With r2SCAN-D4//ωB97X-D3(BJ), we obtain for the gas-phase ligand-exchange reaction SiH3I + AlH3 → SiH4 + AlH2I (remark: not checked against measurements) a reaction enthalpy at 298 K of -78.4 kJ/mol. With B3LYP-D4/C-PCM, we obtain for the second TS of Si-N bond scission by the HF2⁻ ion in aqueous solution (SiF3-NHSi(NH2)3 cluster model of silicon nitride) (3 further explicit waters, etchant at 1 mol/L, associative path; at this point: Si-F forms) a Si-N distance (bond to the leaving group) of 1.753 Å, a magnitude of the imaginary frequency of 110 cm-1, a Si-F distance (forming bond) of 2.544 Å and an angle between the forming bond and the bond to the leaving group of 81 degrees. With HSE06 (relaxed in HSE06), we obtain for O_i defect in amorphous In-Ga oxide, cation ratio In:Ga = 2:1 (at a site where it rests at charge 0 as a peroxide ion, with O bonded to In at 2.18 Å, In at 2.23 Å, In at 2.26 Å, and O bonded to In at 2.17 Å, In at 2.43 Å, In at 2.56 Å, Fermi level at the conduction band minimum, against ½O2) (remark: a learned potential made the glass; not checked against measurements, and a related check on crystals missed; one site in one model) a formation energy (charge -2) of -0.95 eV. With PBEsol ΔSCF on r2SCAN+rVV10 geometries, we obtain for a P atom (bonded to 3 H, and to Zn of the surface) of intact adsorbed PH3 on (0001)-oriented wurtzite-phase ZnO, surface-hydroxylated to 5.6 bridging OH groups/nm² (adsorbed at a surface density of 0.92 × 10¹⁴ per cm²) (remark: not checked against measurements; the slab has an unscreened polarization field; a bond of the surface opens) a core-level P 2p3/2 binding-energy shift (relative to P bonded to 3 H in gaseous PH3) of -1.97 eV. Calculations on V_W-H_i in 2H-tungsten disulphide (2H polytype, at the measured lattice, charge -2, Cs symmetry, local vibrational mode: the highest of 3, mainly a stretch of S-H) with GGA-PBEsol yield a harmonic wavenumber of 2396 cm-1. Calculations on a surface N atom (bonded to H and 2 Si; 0.4 Å below the adsorbate-free surface's top heavy atom; one of 2 alike) beside reacted SiH2(NHtBu)2 (split into C8H19N2Si (on N and Si), H (on Si) and 2 × H (on N)) on bare (0001) face of beta-Si3N4 (adsorbed at a surface density of 0.67 × 10¹⁴ per cm²) with PBEsol ΔSCF on r2SCAN+rVV10 geometries (remark: its lab check passed, but had no case like this; the surface is metastable, as it has a lower form; other products may be lower) yield a core-level N 1s binding energy (from the vacuum level of the adsorbate-free surface, calibrated to one measured line) of 403.00 eV and a core-level N 1s binding-energy shift (relative to the substrate's own line) of 0.19 eV. With harmonic transition-state theory on rev-vdW-DF2, we obtain for the reaction ZnCl2* → ZnCl* + Cl* on Ru(0001) precovered with 15.7 Zn per nm² (1.02 nm² cell) (remark: this method missed its lab check on clean surfaces' barriers) a log10 of the forward rate constant in s⁻¹ (200 °C) of 12.0, a log10 of the forward rate constant in s⁻¹ (300 °C) of 12.1, a log10 of the forward rate constant in s⁻¹ (400 °C) of 12.1, a log10 of the backward rate constant in s⁻¹ (300 °C, per site at unit coverages) of 10.8 and a log10 of the reaction probability per collision from the gas (300 °C) of 0.0. Calculations on layered hexagonal (held flat) GaN with Cr on 4.17% of the cation sites (stress-free, one quasi-random Ga46Cr2N48 cell) with r2SCAN+rVV10 yield a volume per cation site of 22.16 Å³, a c/a ratio of 1.409 and a net spin moment of the cell (from a start with parallel spins) of 6 μB. Calculations on an O atom (bonded to 2 Hf at 2.06 to 2.36 Å and 2 Zr at 2.14 to 2.28 Å; 2.4 Å from the defect's centre; 5.4 Å into the orthorhombic Hf0.5Zr0.5O2 from the interface) at an O vacancy (charge +1; spin moment 1 μB; 4.5 Å into the orthorhombic Hf0.5Zr0.5O2 from the interface) in a stack of orthorhombic Hf0.5Zr0.5O2(100) film on an amorphous SiO2 substrate with HSE (remark: one small model of the interface; the alloy is an ordered stand-in) yield an intrinsic-atomic-orbital (IAO) charge of O (ground state) of -0.79 e. With r²SCAN, we obtain for a Ga atom (bonded to 4 O; 2.95 Å from the defect) at an O vacancy holding two H (charge +2; as one H on metal and a hydroxyl; the missing O was bonded to 2 Ga and 1 Zn; nearest metals Zn at 1.7 Å, Ga at 1.8 Å, Ga at 3.1 Å, Ga at 3.3 Å and Ga at 3.3 Å) in amorphous Ga-Zn mixed oxide with a molar Ga-to-Zn ratio of 2:1 (remark: not checked against measurements; a learned potential made the glass; includes a lasting rearrangement of the glass; without the cell's charged background, about 0.2 eV higher per unit of positive charge; with the core hole its sign may differ) an initial-state Ga 1s binding-energy shift (relative to its element's mean in the defect-free film) of 0.06 eV and an initial-state Ga 1s binding-energy shift (relative to the same atom without the defect) of -0.09 eV. Calculations on an As vacancy near the interface of Al2O3 on As-terminated In0.5Ga0.5As(001) (3.8 Å into the In0.5Ga0.5As from interface 1, the upper As-terminated (001) face of In0.5Ga0.5As against Al2O3, at a site bonded to 2 Ga + 2 In) with HISS (remark: one site in one model; one charge is only metastable; includes a wider rearrangement of the stack; the same calculation in HSE06 missed its lab check) yield a transition level above valence band of In0.5Ga0.5As (+3/+1) of -0.13 eV and a transition level above valence band of In0.5Ga0.5As (+2/+1) of -0.51 eV. Calculations on Zr substituting for Ru in amorphous Ru50Ti50 (mean value over the sites sampled) with RPBE on r2SCAN geometries (remark: the same calculation in r2SCAN missed its lab check; a learned potential made the glass; only 1 site gave a value; sites were chosen for an easy hop of the host's atom) yield an activation energy of the vacancy hop relative to Ru's own (barrier difference less binding) of -0.41 eV.